Simulation summary

Crystal & Case & Theory & Remark & out-of-plane polar off-centering of cations relative to anions in cation plane 1 [angstrom] & out-of-plane polar off-centering of cations relative to anions in cation plane 2 [angstrom] & out-of-plane polar off-centering of cations relative to anions in cation plane 3 [angstrom] & out-of-plane polar off-centering of cations relative to anions in cation plane 4 [angstrom] & out-of-plane polar off-centering of cations relative to anions in cation plane 5 [angstrom] & out-of-plane polar off-centering of cations relative to anions in cation plane 6 [angstrom] \\
\hline
capacitor at V = 0 (film: wurtzite Al$_{0.67}$Sc$_{0.33}$N (0001), both electrodes: TiN (111) with Ti termination) & 8 cation planes thick, ordered alloy with zigzag chains of the rarer cation, rock-salt TiN strained to fit the film, abrupt single-domain model, polarized from bottom to top, with one N vacancy in the outermost layer at the bottom interface, one per 55 Å², neutral cell, planes counted from the interface that the polarization points away from & r2SCAN+rVV10 & not checked against measurements; the electrode is strained by up to 5.6% & 0.65 & 0.54 & 0.53 & 0.54 & 0.54 & 0.54 \\
ferroelectric t-PbZr$_{0.5}$Ti$_{0.5}$O$_{3}$(001) (P4mm) between (001)-oriented iridium plates with no voltage across them & 17 cation planes thick, ending in (Zr,Ti)O2, ordered alloy, fcc Ir strained to fit the film, abrupt single-domain model, planes counted from the interface that the polarization points away from & r2SCAN+rVV10 & not checked against measurements & 0.25 & 0.40 & 0.31 & 0.42 & 0.32 & 0.42 \\
short-circuited Mo(110)/wurtzite Al$_{0.67}$Sc$_{0.33}$N(0001)/Mo(110) capacitor & 8 cation planes thick, ordered alloy with zigzag chains of the rarer cation, bcc Mo strained to fit the film, abrupt single-domain model, with Pt in place of the metal of the electrode's first plane at its top interface, polarized toward the top interface, planes counted from the interface that the polarization points away from & r2SCAN+rVV10 & not checked against measurements; an electrode reconstructed & 0.55 & 0.52 & 0.52 & 0.53 & 0.52 & 0.52 \\